Simulation summary

| Formula | Space group | Theory | Remark | Energy of mixing ΔE_mix (reference states: HfO2 and ZrO2, both in space group P42/nmc) [meV per atom] |
|---|---|---|---|---|
| HfZr3O8 | I-42m | HSE06 | doubtful: it includes the strain energy of another functional's geometry | 0.661 |